First-principles data

CsRbHgGeSe4 in I222
functional: LDA
hole eff. mass (directional harmonic avg.): 0.542 m_e
VRH shear modulus G: 10.65 GPa
Hill Young's modulus EH: 28.20 GPa
frequency of the highest optical mode at Γ in the computed cell: 264.3 cm-1
polycrystalline Poisson's ratio ν (Hill average): 0.324
polycrystalline longitudinal elastic wave velocity vl: 2.660 km/s

BaCdPH in P63mc, on the lattice of BaCaPH
functional: r2SCAN
remark: doubtful
static dielectric constant ε0: 18.8

TaCo3S4 in P-43m
functional: MACE-MPA-0 (machine-learned potential)
remark: not the ground state
B0: 64 GPa

MoNiCu2 in P4mm
functional: HISS
remark: without LO-TO splitting
top zone-centre optical mode: 272 cm-1

PtS2 in R-3m, -3.6% biaxial strain in the (0001) plane
functional: GW (G0W0@PBE)
computed lowest direct band-gap energy E_dir: 1.644 eV

ZrPtIn in P-62m
functional: HSE06
atomic volume: 19.4 Å³/atom

InGa4Sb5 in Imm2
functional: HSE06
computed lowest direct band-gap energy E_dir: 0.548 eV
hole eff. mass (directional harmonic avg.): 0.078 m_e

MoP2 in Cmc2_1, biaxial ε∥ = +2%, (100) plane
functional: PET-MAD-S 1.6 (machine-learned potential)
remark: without LO-TO splitting
top zone-centre optical mode: 467 cm-1

D022 VNi3, +1.12% [100]/[001] shear strain
functional: WC
near-Fermi-level density of states (DOS, window half-width ≈ 0.2 eV): 0.671 states/eV per atom
Fermi-surface average of vF: 2.710 10⁵ m/s

8H-SiC in P63mc, +1.5% uniaxial strain along [0001]
functional: PET-MAD-S 1.6 (machine-learned potential)
average lattice thermal conductivity at room temperature: 311.6 W/m-K
κL (⊥ c, 300 K): 343.6 W/m-K
κL along the c axis at room temperature: 247.8 W/m-K
directionally averaged lattice thermal conductivity at room temperature without isotope scattering: 343.1 W/m-K
experimental value: unstrained SiC (4H, P63mc): thermal conductivity = 4.9 W/(cm K), or 490 W/(m K) (298 K, high purity), thermal conductivity = 345 W/(m K) (single crystal, along c, 300 K, semi-insulating); unstrained SiC (hexagonal α, P63mc): thermal conductivity = 490 W/(m K) (single crystal, in the basal plane, 298 K)

Rb5AuO2Te in P4/mmm
functional: TASK
electron effective mass m*: 1.06 m_e

Nb2VSi2 in P4/mbm
functional: HSE06
near-Fermi-level density of states (DOS, window half-width ≈ 0.2 eV): 0.461 states/eV per atom

BaGa in Imma
functional: PBEsol
computed bandgap energy: 0.00 eV

Cs2NaInBr5Cl in I4mm
functional: r²SCAN+D3(BJ)
electron effective mass m*: 0.36 m_e

Ge4Te3Se in R3m
functional: PET-OMAD-S (machine-learned potential)
c44: 39.50 GPa
frequency of the highest optical mode at Γ in the computed cell: 155.9 cm-1
energy of mixing ΔE_mix (reference states: GeTe and GeSe, both in space group R3m): 12.50 meV atom⁻¹
polycrystalline Poisson's ratio ν (Hill average): 0.244
polycrystalline longitudinal elastic wave velocity vl: 3.456 km/s
transverse sound velocity vt of the polycrystalline aggregate: 2.012 km/s

SrVNiAs2 in I-4m2
functional: r2SCAN
c13: 50.52 GPa
c33: 84.62 GPa
c44: 24.58 GPa
maximum local spin moment: 1.554 μ_B
polycrystalline Poisson's ratio ν (Hill average): 0.302
polycrystalline longitudinal elastic wave velocity vl: 4.395 km/s

MgHfPtZn in F-43m, +1.5% biaxial strain in the (001) plane
functional: HSE12s
near-Fermi-level density of states (DOS, window half-width ≈ 0.2 eV): 0.376 states/eV per atom
Fermi-surface average of vF: 5.057 10⁵ m/s
strain-induced change in total energy: 2.775 meV atom⁻¹
mean in-plane stress (negative in compression): 1.857 GPa

chalcopyrite CuBS2, uniaxial [110] strain of +1%
functional: PBEsol
remark: without LO-TO splitting
top zone-centre optical mode: 661 cm-1

zincblende BP, biaxial ε∥ = -1%, (110) plane
functional: HSE06
computed bandgap energy: 1.91 eV
experimental value: unstrained BP (adamantine, F-43m): band gap = 2.0 eV (300 K)

Al3N2As in I-4m2, in the Al3N2P lattice
functional: HISS
remark: doubtful
computed bandgap energy: 0.54 eV

AgCu2I4 in P-42m
functional: r2SCAN
computed bandgap energy: 0.00 eV

Sc6O in P-31m, at 2 GPa
functional: optB88-vdW
near-Fermi-level density of states (DOS, window half-width ≈ 0.2 eV): 1.463 states/eV per atom

Zn2PtAg in P4/mmm
functional: PBEsol
ħω_p (directional average): 7.914 eV
in-plane Drude plasma frequency: 8.789 eV
ωp ∥ c: 5.781 eV
(ρλ)_avg over directions: 8.997 10⁻¹⁶ Ω m²
basal-plane ρλ: 7.290 10⁻¹⁶ Ω m²
bulk resistivity × MFP, c direction: 16.92 10⁻¹⁶ Ω m²

Ti2SiC in P4/mmm, uniaxial [100] strain of +1%
functional: PBEsol
atomic volume: 13.0 Å³/atom